DFT results

| Compound | Symmetry | Case | Theory | Remark | Result |
|---|---|---|---|---|---|
| bare TiSi₂ (C54) (001) | - | reaction [C4H9S]* + MoO2Cl2 → Cl* + [C4H9S]MoO2Cl at a full inhibitor layer of butanethiol (bound by BuSH → C4H9S* + H*; 5.1 per nm²), surface cell area 1.57 nm², p = 10 Pa | transition-state theory on rev-vdW-DF2//r2SCAN+rVV10 | not checked against measurements; from a constrained structure, not a true saddle; the slab has a lower form; the true top may be higher; with estimated vibrations | Arrhenius activation energy of the reaction from the adsorbed state (400 °C) 1.11 eV; log10 of the rate constant of the reaction from the adsorbed state in s⁻¹ (400 °C) 2.1; log10 of the reaction probability per collision (400 °C) -11.1 |
| bare Ru(0001) | - | band of the Ru-O stretch of O bonded to Mo and Ru (one mode per cell) at the reacting site after the step MoO2Cl2 → MoOCl2* + O*, 1.0 nm² cell | r2SCAN+rVV10 | not checked against measurements; the product may have lower forms | infrared intensity (per cell, field normal to the surface) 0.3 km/mol |
| the gas-phase reaction GaBr3(PH3) → GaBr3 + PH3 | - | - | PBE0-D3(BJ) | this method missed its lab check | bond dissociation enthalpy at 298 K 67.8 kJ/mol; reaction entropy at 298 K and 1 bar 138 J/(mol K) |
| non-crystalline In–Ga–Zn oxide with [In]:[Ga]:[Zn] = 2:2:1 | - | Zn atom (bonded to 4 O; 3.61 Å from the defect) at interstitial H (charge -1; as a hydroxyl; nearest metals Ga at 2.3 Å, In at 2.4 Å, In at 2.4 Å, Zn at 2.5 Å and Ga at 2.5 Å) | HSE06 on r2SCAN geometries | such values missed their lab check; a learned potential made the glass; it may ionize in a larger cell; metals trap two of the electrons, and in HSE06 such forms are almost never as stable as charge +1 | quadrupole coupling C_Q of ⁶⁷Zn 12.3 MHz |
| isolated Cr adatom on Mo(110) | - | - | RPBE | the same calculation in r2SCAN+rVV10 missed its lab check on barriers; functionals disagree on its spin | hopping diffusion barrier in the easiest direction 0.323 eV |
| diamond cubic Si | Fd-3m | Ni on Si's site, net spin 0 μB at charge 0 and 1 μB at charge -1 | DD-r2SCAN | the spin is unsure; the carrier changes its orbital on the way; from an extrapolated curve; such barriers missed their lab check, and real ones can be far lower | classical capture barrier from the configuration-coordinate curves (electron capture at charge 0) 0.31 eV |
| atomic O on the Cu(110) surface | - | 1.8 O atoms/nm², most stable site | BEEF-vdW on rescaled rev-vdW-DF2 geometries | the same calculation in rev-vdW-DF2 missed its lab check on pure metals | adsorption energy (O taken from gaseous H2O minus H2, negative if exothermic) 0.78 eV |
| gas-phase reaction MoOBr3 → MoOBr2 + Br | - | - | rev-vdW-DF2//PBE0-D3(BJ) | not checked against measurements | reaction enthalpy at 298 K 300.4 kJ/mol |